{"formula": "aluminum", "case": "slab cut parallel to the (0001) plane, thickness of about 14 Å, with substitution of the outermost Al by Ag", "xc": "PBEsol+SOC", "work function [eV]": 4.7}
{"formula": "GaIr2Zn(110) slab", "sg": "P4/mmm", "case": "slab thickness = 12.7 Å", "xc": "r2SCAN", "work function [eV]": 5.1}
{"formula": "Ca2MgNi2(100) slab", "sg": "Immm", "case": "slab thickness = 6.2 Å", "xc": "vdW-DF-cx", "work function [eV]": 3.4}
{"formula": "Au2BaMgZn(100) slab", "sg": "I-4m2", "case": "slab thickness = 6.5 Å", "xc": "PBEsol", "work function [eV]": 3.4}
{"formula": "C3Hf2V(110) slab", "sg": "I4/mmm", "case": "slab thickness = 9.0 Å", "xc": "optB88-vdW", "work function [eV]": 3.8}
{"formula": "Al2Co3Mo3(10-10) slab", "sg": "R32", "case": "slab thickness = 4.0 Å", "xc": "HSE12s", "work function [eV]": 4.1}
{"formula": "Ti2WCo3Ge3", "sg": "Amm2", "case": "(010) surface, 10.5 Å film", "xc": "HSE06", "remark": "doubtful", "work function [eV]": 3.8}
{"formula": "AuCu2Zn(100) slab", "sg": "I4/mmm", "case": "slab thickness = 7.5 Å", "xc": "r2SCAN", "work function [eV]": 4.5}
{"formula": "GePt4Y", "case": "slab cut parallel to the (001) plane, around 14 Å in thickness, indices relative to the ordered structure's axes", "xc": "r2SCAN", "work function [eV]": 3.8}
{"formula": "Ba2GePd(11-20) slab", "sg": "R3m", "case": "slab thickness = 9.0 Å", "xc": "PBEsol", "work function [eV]": 2.7}
{"formula": "Zn3Zr(0001) slab", "sg": "P63/mmc", "case": "slab thickness = 4.3 Å", "xc": "HSE06", "work function [eV]": 4.4}
{"formula": "Br6Cu2Mo", "sg": "R-3", "case": "two-dimensional (2D) nanosheet, 2 layers thick", "xc": "rVV10", "work function [eV]": 5.8}